compound  system  functional  remark  isotropic hyperfine parameter a for In-115 [MHz]  principal value of A(¹¹⁵In) with the smallest magnitude [MHz]  second-strongest principal hyperfine coupling to the indium-115 nucleus [MHz]  strongest principal hyperfine coupling to the indium-115 nucleus [MHz]
amorphous phase of InGaZnO<sub>4</sub> (270 K/ps quench)  In atom (neighbours O at 2.09, 2.12, 2.20, 2.20, 2.27 and 2.29 Å; nearest metal Ga at 3.05 Å; 3.47 Å from the defect) at an O vacancy holding one H (charge 0; as H on metal; the missing O was bonded to 1 In, 1 Ga and 2 Zn; nearest metals Ga at 1.9 Å, Zn at 2.4 Å, Zn at 2.5 Å, In at 2.9 Å and Ga at 3.4 Å)  r2SCAN meta-GGA  not checked against measurements; a learned potential made the glass; this method's Ga and In couplings were 30 to 70% too small in two measured radicals; the isotropic part lacks core polarization; this form is never the stable one in HSE06  77.1  72.6  73.0  85.6